Computed values

We ran HSE06 on monoclinic ordered GaP0.375As0.5Sb0.125 (space group #6) and found that its calculated widest gap near the Fermi level is 1.135 eV and its calculated gap between filled and empty levels is 1.135 eV.
We ran r2SCAN+rVV10 on the neutral nitrogen vacancy in monoclinic N2 Ni1 S2 (space group #12) (35-atom cell, μ_i = μ_i(pure element)) (remark: doubtful) and found that its formation energy is 2.75 eV.
We ran HSE06 on a scandium dopant on an indium site in tetragonal Ag1 In1 Mg2 Te4 (space group #121) (1 out of 5) (remark: doubtful: it includes the strain energy of another functional's geometry) and found that its substitution energy is -1.69 eV.
We ran HSE06 on the (11-20) surface of CsK2At3 (space group P-3m1) (10.4 Å film) and found that its calculated band gap is 3.70 eV.
We ran r2SCAN on the neutral palladium vacancy (site 6 of 7) in monoclinic In5 Pd11 (space group #10) (32-atom host supercell) and found that its density of states within about 0.4 eV of the Fermi level is 0.318 states/eV per atom.
When a slab model of the (001) surface of F3 Ir2 O2 (~11 Å thick, indexed on the ordered crystal's axes, outermost F replaced by Br) is calculated with r2SCAN, the net magnetic moment is 0.13 μB/atom.
When a slab model of the (001) surface of Sb1 Y2 (thickness of about 8 Å, with substitution of the outermost Y by Sc) is calculated with HSE06, the calculated band gap is 0.00 eV.
We ran HSE06 on the neutral antimony vacancy (3-fold site) in a sheet of Bi1 Sb2 Sc1 Se6 (20-atom host supercell) (remark: doubtful) and found that its work function is 6.10 eV.
We ran PET-OMAD-S (machine-learned potential) on a lanthanum dopant on a zirconium site in rhombohedral Al4 C5 Zr2 (space group #166) (1 out of 8) and found that its substitution energy is 3.93 eV.
When the neutral iodine vacancy (3-fold site) in monoclinic Br1 I2 P1 Zn3 (space group #6) (28-atom host supercell) is calculated with r2SCAN+D3(BJ)-ATM, the net spin moment of the cell is 1 μB and the largest spin moment on one atom is 0.090 μB.
When the (100) surface of Sc2Zn2Sn (space group P4/mbm) (6.8 Å film) is calculated with HSE06, the density of states within about 0.2 eV of the Fermi level is 0.529 states/eV per atom.
We ran r2SCAN on a (110) film of ZrNi2Ga (about 8 Å thick, with In for the outermost Ga) and found that its density of states within about 0.2 eV of the Fermi level is 0.602 states/eV per atom.
When the tetragonal Al1 Cu2(0 0 1) surface (space group #141) (5.6 Å thin film) is calculated with PET-OMat-S (machine-learned potential), the surface energy is 1.39 J/m2.
When C substituting for P in InAlPAs (space group P-4m2) (1 in 8) is calculated with HSE06, the calculated widest gap near the Fermi level is 1.701 eV and the calculated gap between filled and empty levels is 0.000 eV.
When a manganese dopant on a titanium site in hexagonal Co3 Si1 Ti2 (space group #194) (1 out of 12) is calculated with r2SCAN+rVV10, the density of states within about 0.4 eV of the Fermi level is 0.947 states/eV per atom, the spin polarisation near the Fermi level is -24.33 %, the net spin moment of the cell is 7.421 μB and the largest spin moment on one atom is 3.679 μB.
We ran PET-OMAD-S (machine-learned potential) on cubic In1 Ru2 Ta1 (space group #225) and found that its formation energy is -0.30 eV/atom.